r2SCAN with HSE06 band edges gives Zr on In's site in In2SnO5 [Cmcm] (in the growth that favours it most) a formation energy in the +1 charge state with the Fermi level at the valence band maximum of -2.96 eV and a formation energy in the 0 charge state with the Fermi level at the valence band maximum of -0.07 eV. r2SCAN with HSE06 band edges predicts that Br on S's site in RuPS [P21/c] has a transition level ε(1+/0) measured from the VBM of 0.84 eV, a donor ionization energy (1+/0) of 0.40 eV, an acceptor ionization energy (0/1-) of 1.11 eV and a transition level ε(0/1-) measured down from the CBM of 0.13 eV. r2SCAN with HSE06 band edges predicts that an Al vacancy in 2H-CuAlO$_{2}$ (in the growth regime where the defect forms most readily) (remark: further charges may be stable) has a defect formation energy with E$_{F}$ halfway between the VBM and CBM of 2.09 eV. r²SCAN predicts that a random alloy of Ta0.75W0.25 [Im-3m] has a ΔE$_{f}$ of -0.04 eV/atom. r²SCAN gives the (101) Cu2 Fe3 O8 Se2 Sr4 surface [No. 139] (2 Cu termination above 2 Se) a vacuum work function of 5.77 eV. HSE06 predicts that the (010) surface of Ba3Al2S6 [C2/c] (ending in Ba over 2 S, from the bulk band edges) has a conduction band minimum below the vacuum level of 0.34 eV. r²SCAN gives the (100) surface of Cu-Al compound Cu$_{7}$Al [No. 225] (4 Cu termination above Cu$_{3}$Al) a vacuum work function of 4.50 eV. r²SCAN predicts that the (001) surface of Mg13Co [C2/m] (ending in half a plane of Mg over Mg and 2 Mg) has a surface energy per unit area of 0.88 J/m^2. r2SCAN+rVV10 with HSE06 band edges predicts that Se-site Cl in Ge1 P1 Rb3 Se7 [No. 2] (most favourable growth environment for this defect, position 2i, (x, y, z) = (0.47, 0.48, 0.7)) has a formation energy in the +1 charge state with the Fermi level at the valence band maximum of 0.18 eV, a formation energy in the 0 charge state with the Fermi level at the valence band maximum of 1.07 eV and a formation energy in the -1 charge state with the Fermi level at the valence band maximum of 2.40 eV. r²SCAN predicts that a neutral Fe vacancy in iron nitride FeN [No. 216] (Fe-rich growth conditions) has a formation enthalpy of 4.12 eV. r2SCAN+rVV10 predicts that the tantalum selenide TaSe$_{2}$ [No. 160] (layer: kind 1 of 2) has a calculated monolayer energy gap of 0.00 eV. r²SCAN gives the (101) surface of calcium molybdenum oxide CaMoO$_{4}$ [No. 141] (O termination above Mo, O and 2 O, from the bulk band edges) an E$_{vac}$ − E$_{VBM}$ of 9.58 eV. HSE06 predicts that a P–vacancy defect pair (P$_{Si}$–V$_{Hf}$) in Hf1 O4 Si1 [No. 141] (remark: P_Si–v_Hf can rearrange into a lower defect; v_Hf(-4) may not be converged) has a complex binding energy (P$_{Si}$[1+] + V$_{Hf}$[4-] -> (P$_{Si}$–V$_{Hf}$)[3-], > 0 is attractive) of 1.72 eV. r2SCAN+rVV10 predicts that the (001) surface of tin tungsten oxide Sn$_{3}$WO$_{6}$ [No. 15] (O termination above Sn, from the bulk band edges) has an E$_{vac}$ − E$_{VBM}$ of 6.06 eV. r²SCAN gives the dilute limit of Y doping in Cu3Ti-type Cu$_{3}$Sn (remark: it replaces Sn) a dissolution energy at saturation of 1.70 eV and a volume difference relative to the pure host of 8.3 Å³ per solute atom. r²SCAN predicts that a neutral Ni vacancy in CaNi2Ge2 [I4/mmm] (Ni-rich) has a formation enthalpy of 0.94 eV.